Computed values

According to DFT (PBEsol), BeGeAs2 (space group I-42d) has a volume of 20 A^3/atom. According to r2SCAN+rVV10, an isolated sheet of PtSnS2Se2 (space group Pm, no. 6) (2 layers) has a nearest-neighbor distance averaged over all atoms of 2.473 Å, a vertical height h between the lowest and highest atoms of 8.646 Å and an average layer spacing d_avg of 5.738 Å. According to DFT (PBEsol), Sr2NaO6Cl (space group Fm-3m, no. 225) has an a of 7.728 Å. According to DFT (LDA), PbGe (space group F-43m, no. 216) has a density of states N(E) averaged over approximately EF ± 0.2 eV of 0.207 states/eV per atom and a ⟨vF⟩ of 8.201 10⁵ m/s. According to DFT (PBEsol), a neutral titanium vacancy in cubic TiSrO3 (space group Pm-3m, no. 221) (40-atom cell) (remark: doubtful: the moment doesn't fit the electron count, so bands are partly filled on this k-mesh) has a calculated widest DOS gap near the Fermi level EF of 1.638 eV and a calculated electronic gap between occupied and empty levels of 0.000 eV. Measurements on undoped TiSrO3 (Pm-3m) find a band gap of 3.2 eV (bulk). According to LAK, a neutral tantalum vacancy in LiGeTaO5 (space group C2/c, no. 15) (32-atom cell) has a net spin magnetic moment per cell of 5 μ_B and a largest single-site spin moment (m_max) of 0.808 μ_B. At the DFT (PBE) level, the (100) facet of Cu3SbSe4 (space group I-42m, no. 121) (8.6 Å film) shows a work function of 5.0 eV. According to RPBE, the (111) facet of C (space group Fd-3m, no. 227) (10.3 Å film, hydrogen-capped) has an E_vac − E_VBM of 3.5 eV. At the DFT (PBE) level, silicon replacing phosphorus (3-fold site) in InBP2 (space group R3m, no. 160) (under -1% of biaxial strain in the (0001) plane (on the ordered crystal's own axes), 1 in 14) shows a density of states N(E) averaged over approximately EF ± 0.4 eV of 0.124 states/eV per atom. At the revPBE level, a neutral Cd vacancy in CdO (space group F-43m) (32-atom cell) shows a net spin magnetic moment per cell of 1.997 μ_B and a largest single-site spin moment (m_max) of 0.306 μ_B. According to DFT (PBE), a neutral sulfur antisite on the selenium site (site 1 of 2) in Pt3TeS3Se2 (space group Cm, no. 8) (27-atom cell, from the pure elements) (remark: doubtful: it includes the strain energy of another functional's geometry) has a defect formation energy of -0.2 eV. At the DFT (r2SCAN) level, a neutral germanium vacancy in GeSi2O6 (space group C2, no. 5) (36-atom cell) shows a mean outward relaxation of the nearest neighbours around the defect of -0.028 Å and a largest displacement magnitude among host-lattice atoms of 0.380 Å. According to r2SCAN+rVV10, the (11-20) facet of WTiC2 (space group R-3m, no. 166) (6.0 Å film) has a work function of 4.2 eV. At the DFT (PBEsol) level, a (100)-oriented slab of NiTiSi2 (about 8 Å thick (on the ordered crystal's own axes), with Ta for the outermost Ti) shows a density of states N(E) averaged over approximately EF ± 0.2 eV of 0.508 states/eV per atom. According to DFT (PBE), the (110) surface of Ba2S3 (space group I41md) (8.6 Å film) has a surface energy σ of 0.4 J/m^2. According to DFT (LDA), a (11-20) film of HgIn (about 7 Å thick, with Pb for the outermost Hg) (remark: doubtful) has a work function of 4.1 eV.